Calculated properties

formula; symmetry; case; functional; remark; work function Φ [eV]
Al4Cu3Co; #123; (110) face, thickness t = 10.3 Å; hybrid DFT (HSE06); doubtful; 4.59
Al3TaTi2; #65; (010) face, thickness t = 5.9 Å; r2SCAN+SOC; -; 4.12
GaZn4Pt5; #123; (101) face, thickness t = 8.4 Å; hybrid DFT (HSE06); -; 4.86
Ir2Si; Fm-3m; (110) surface, 11.9 Å film; hybrid DFT (HSE06); -; 5.10
Mo2Ti3; #166; (0001) face, thickness t = 18.3 Å; WC; -; 3.18
MgZrAl; P-62m; (10-10) surface, 13.6 Å film; DFT (r2SCAN); -; 3.88
ScSb; #194; (11-20) face, thickness t = 10.2 Å; DFT-PBEsol; -; 4.24
ZnRh2B; #63; (110) face, thickness t = 11.2 Å; hybrid DFT (HSE06); -; 4.06
FeSc6Se2; #189; (10-10) face, thickness t = 12.7 Å; HISS; -; 3.00
Ta3Te4; P63/m; (0001) surface, 7.1 Å film; DFT-PBEsol; -; 4.53
ZnRhSr; #129; (100) face, thickness t = 6.7 Å; r2SCAN+rVV10+SOC; -; 3.26
CoAu2Zn5; -; (100) film, about 8 Å thick (on the ordered crystal's own axes), with Ag for the outermost Au; DFT-PBEsol; -; 4.51
Ag3NiHf2; #99; (110) face, thickness t = 4.8 Å; DFT (r2SCAN); -; 4.36
Ti3VC3; Cmcm; (001) surface, 4.3 Å film; DFT (r2SCAN); -; 4.01
La5Cu4Zn; P4/mmm; (101) surface, 10.6 Å film; DFT (r2SCAN); -; 3.03
AlAuTa2; -; (110) slab, ca. 8 Å thick, outermost aluminum exchanged for indium; SG4; -; 4.40
HfZrAs2S2; Imm2; (100) surface, 7.1 Å film; r2SCAN+SOC; -; 4.22
SnAg4Au; -; (010) slab, around 9 Å in thickness, indices relative to the ordered structure's axes; DFT (LDA); -; 4.68
CrB-type VB; Cmcm; (100) surface, 7.5 Å film; DFT (LDA); -; 4.40
Al3Ga2PdMg3; #189; (10-10) face, thickness t = 17.8 Å; r2SCAN+rVV10; -; 4.09
V2La3N6; #139; (101) face, thickness t = 11.4 Å; DFT-PBEsol; -; 3.18
ZrIrAs; P-62m; (10-10) surface, 22.7 Å film; DFT-PBEsol; -; 3.73
Ta2CS2; -; atomically thin sheet; N12; -; 5.22
Al3Fe4; #139; (101) face, thickness t = 8.7 Å; hybrid DFT (HSE06); -; 3.82